Calculated properties

DFT (r2SCAN) gives an In atom (neighbours O at 2.08, 2.20, 2.25 and 2.30 Å; nearest metal Ga at 2.91 Å; 2.83 Å from the defect) with the most spin in its sphere at an O vacancy holding one H (charge 0; as H on metal; the missing O was bonded to 1 In, 1 Ga and 1 Zn; nearest metals Zn at 1.7 Å, Ga at 1.9 Å, In at 2.8 Å, Ga at 3.2 Å and Zn at 3.7 Å) in InGaZnO4 (amorphous, low density, 4.75 g/cm³) (remark: not checked against measurements; a learned potential made the glass; it may ionize in a larger cell; this method's Ga and In couplings were 30 to 70% too small in two measured radicals; the isotropic part lacks core polarization; this form is never the stable one in HSE06) an A_iso(¹¹⁵In) of 4287 MHz, a ¹¹⁵In A-tensor principal value (smallest by absolute value) of 4222 MHz, a principal hyperfine parameter A_ii of ¹¹⁵In (second largest in magnitude) of 4229 MHz and a ¹¹⁵In hyperfine interaction along the principal axis of strongest coupling of 4412 MHz.

optB88-vdW//rev-vdW-DF2 predicts that H2(ads) on O-precovered Ru(0001) with an O areal density of 7.9 × 10^14 cm⁻² (A = 1.02 nm²) (remark: the same calculation in rev-vdW-DF2 missed its lab check on clean surfaces; it may split as it lands) has an adsorption energy relative to that on the clean surface (positive = destabilized) of 0.18 eV.

transition-state theory on r2SCAN+rVV10 gives the reaction Si-O + CH3OH → Si-OCH3 + H-O of one molecule with one Si-O bond in glassy SiO2 (attack at the Si of one SiO4 unit, 1.62 Å bond taken as typical, leaving O shared by 2 Si with a bridging angle of 142°) (remark: not checked against measurements; a learned potential made the glass; no tunnelling or back reaction) a log10 prefactor (s⁻¹, incl. ZPE term, 900 °C) of 12.2.

rev-vdW-DF2//r2SCAN+rVV10 gives the reaction O-H* + Hf(MeCp)2Me(OMe) → O-Hf(MeCp)2Me* + MeOH (Hf(MeCp)2Me(OMe) = methoxo(methyl)bis(methylcyclopentadienyl)hafnium) at a full inhibitor layer of bis(dimethylamino)dimethylsilane (bound by SiMe2(NMe2)2 + H* → SiC4H12N* + C2H7N; 1.7 per nm²), less one molecule per cell, on amorphous HfO2 surface bearing 6.7 OH groups per nm² (supercell area of 1.19 nm²) (remark: not checked against measurements; a spectator ligand has slipped on or left its metal; one patch of a glass that a learned potential made) a reaction energy to the adsorbed products, relative to the separated reactants of -0.09 eV.

harmonic transition-state theory on optB88-vdW//rev-vdW-DF2 predicts that the decomposition of surface-bound MoO2Br2 to surface-bound MoOBr2 and oxygen adatom on Mo(321) (remark: the same calculation in rev-vdW-DF2 missed its lab check on barriers; it probably has a faster way to split; further bonds break past the saddle) has a lg(k_fwd/s⁻¹) at 200 °C of 10.6, a lg(k_fwd/s⁻¹) at 300 °C of 11.0, a lg(k_fwd/s⁻¹) at 400 °C of 11.3 and a log₁₀ of the surface reaction probability per collision from the gas phase at 300 °C of 0.0.

hybrid DFT (HSE06) predicts that Sb on Si's site next to Se on Si's site in diamond cubic Si (Fd-3m) (net spin 0 μB at charge +1 and 1 μB at charge 0) (remark: it has rearranged away from the named sites; such values missed their lab check) has a reorganization energy in charge state +1, from the optimized geometry of charge state 0 of 0.04 eV, a mean number of phonons emitted (Huang–Rhys factor) on relaxing in charge state +1 from the charge 0 geometry of 2.1, an effective harmonic phonon energy of the q = +1 potential energy curve in the +1/0 configuration coordinate diagram of 21 meV, a reorganization energy in charge state 0, from the optimized geometry of charge state +1 of 0.04 eV, a mean number of phonons emitted (Huang–Rhys factor) on relaxing in charge state 0 from the charge +1 geometry of 1.9 and an effective harmonic phonon energy of the q = 0 potential energy curve in the +1/0 configuration coordinate diagram of 20 meV.

ωB97X-D3(BJ) gives gaseous SeMe2 (name: dimethylselenium) a distance from the selenium centre to a ligand carbon atom of 1.938 Å and an angle C-Se-C of 97 °.